TiAlO3 (#62) by SCAN+rVV10 -> net magnetization 0.2 μB/atom
Ni4AuS8 (#216), Fe at the Au position, 1/4 substitution by r2SCAN+rVV10 -> DOS within ~0.4 eV of E_F 0.480 states/eV per atom
AcAlS3 (#12), As at the S position (next to 2 Al), 1/18 substitution by r2SCAN -> a-axis lattice constant 12.21 Å, unit cell dimension b 8.988 Å, lattice constant c 4.534 Å, ⟨d_NN⟩ (dopant site, 2-fold coordination) 2.418 Å, relative variation of the volume per atom 0.962 %
orthorhombic NiGe (Pnma), (001) surface, 8.6 Å film by r2SCAN -> DOS within ~0.2 eV of E_F 0.445 states/eV per atom
PdNiSn2(11-20) (#164), 8.0 Å thick film by optB86b-vdW (remark: doubtful: it includes the strain energy of another functional's geometry) -> specific surface energy 1.4 J/m^2
TaMoReS6, neutral Mo-on-S antisite defect (next to 1 Re and 2 Ta) in a sheet, 27 atoms/cell by PBEsol+SOC -> total spin moment per cell 1.991 Bohr magnetons, largest local spin magnetic moment μ_spin 1.630 Bohr magnetons, largest absolute orbital contribution to an atom's magnetic moment 0.007 Bohr magnetons
TiTa6W (#200), Zr at the W position, 1/4 substitution by r2SCAN+SOC -> substitution energy E_sub 0.7 eV
MoPt3Pd3, (0001) film, about 9 Å thick (on the ordered crystal's own axes), with Au for the outermost Pd by PBEsol -> DOS within ~0.2 eV of E_F 0.841 states/eV per atom
Mg3MnN3 (Cmcm), neutral Mn vacancy, 28-atom cell by HSE06 (remark: doubtful) -> computed widest band gap in the vicinity of the Fermi level 1.521 eV
Mg2CdHgTe3Se (#1) by r2SCAN -> volume 33 Å^3/atom
V3Mo (Cmcm), (010) surface, 16.8 Å film by HSE06 -> DOS within ~0.2 eV of E_F 0.968 states/eV per atom
Tl5InS4 (C2/m) by r2SCAN+rVV10 -> a-axis lattice constant 17.73 Å, unit cell dimension b 3.955 Å, lattice constant c 8.230 Å, volumetric mass density 7.665 g cm⁻³, mean nearest-neighbour (NN) spacing 2.776 Å, lattice parameter β (conventional cell) 108.3 deg